First-principles data

According to PET-MAD (a learned potential), the O-decorated (20-21) grain boundary of Ru (interstitial site no. 2) has a segregation energy normalized by the number of defects of -0.965 eV and an excess volume ΔV/A of 0.336 angstrom.
At the PET-MAD (a learned potential, unrelaxed) level, the selenium dopant replacing germanium at site 7 of plane 1, next to 3 Ti, 1 Ge and 2 Si atoms, in an amorphous Ti0.50(Si,Ge)0.50 contact to Si0.5Ge0.5 (wide sample 2) shows a segregation energy relative to the bulk of -1.76 eV.
At the PET-MAD (a learned potential) level, Si hopping along Si¹⁺-Si¹⁺-O at a Si(110)/SiO2 interface, model D (entry 17: Si-Si 2.40 Å, Si-O-Si 128°) shows an energy difference for the hop (final minus initial) of -1.60 eV and a migration barrier of 2.04 eV.
At the PET-MAD (a learned potential) level, a (10-12) grain boundary in Ru with C in hole 2 and S for its tight atom shows a segregation energy normalized by the number of defects of -0.664 eV and an excess volume ΔV/A of 0.960 angstrom.
At the PET-MAD (a learned potential) level, N hopping along Si¹⁺-Si³⁺-O at a Si(111)/SiO2 interface, model A (entry 29: Si-Si 2.34 Å, Si-O-Si 136°) at -1.2% strain shows a formation energy (reference: atom in c-Si) of -1.35 eV and an energy difference for the hop (final minus initial) of 4.47 eV.
According to HSE06, As migration along the Si¹⁺–Si¹⁺–O path at the Si(110)/SiO2 interface under -1.2% strain (model A, entry 29, Si–Si bond length 2.38 Å, Si–O–Si bond angle 143°) has a formation energy (reference: atom in c-Si) of 2.79 eV, an energy difference for the hop (final minus initial) of 0.779 eV and a migration barrier of 1.22 eV.
According to PET-MAD (a learned potential, unrelaxed), the gallium dopant replacing silicon at film site 10, next to 6 Ti and 2 Si atoms, in sample 15 of an amorphous Ti0.50Si0.50 contact to silicon has a segregation energy relative to the bulk of 0.193 eV.
According to PET-MAD (a learned potential), O-to-O hopping of S around Si⁴⁺ in model A of the Si(001)–SiO2 interface (site 10, Si–O–Si = 134° and 118°) has a formation energy (reference: atom in c-Si) of 1.91 eV and a migration barrier of 1.13 eV.
At the the mean of r²SCAN and BEEF-vdW level, O on Pt–Cu–Pt(111) under -1% strain shows an oxygen adsorption energy (θ = 1/4 ML) of -0.68 eV, a ΔE_ads(O, 1/4 → 1/2 ML) of -0.104 eV and an energy to exchange the top two layers with adsorbed oxygen of -0.14 eV per atom.
At the a tunnelling model on HSE06 + SOC level, a-Zr0.50Si0.50/Si interface model 1 with Ga_Si in plane 4 (site 1, 4 Si in the first shell) shows a log10(contact resistivity in ohm-cm²) of -9.32.
At the PET-MAD (a learned potential) level, O* on the Hf monolayer of Hf/Pt/Zr(0001) with +2.2% applied strain shows an oxygen adsorption energy (θ = 1/4 ML) of -7.58 eV, a ΔE_ads(O, 1/4 → 1/2 ML) of -7.10 eV, an oxygen adsorption energy for the coverage step from 1/2 to 1 ML of -6.78 eV and a perpendicular O vibrational frequency at 1/4 ML of 437 cm^-1.
At the PET-MAD (a learned potential) level, P hopping along Si³⁺-O-Si⁴⁺ at a thick Si(001)/SiO2 interface, model D (across 22: Si-O-Si 152°) shows a formation energy (reference: atom in c-Si) of 3.66 eV and an energy difference for the hop (final minus initial) of 0.326 eV.